compound, case, method, remark, impurity segregation energy at the most favourable site with respect to a substitutional lattice site in bulk RuAl (negative = exothermic) [eV]
Ag substituting for Ru at the Σ3 (112)[1-10] symmetric tilt grain boundary in RuAl with the CsCl structure, one solute atom per 0.87 nm², r²SCAN, not checked against measurements; the host has moments that may be an artifact, -0.01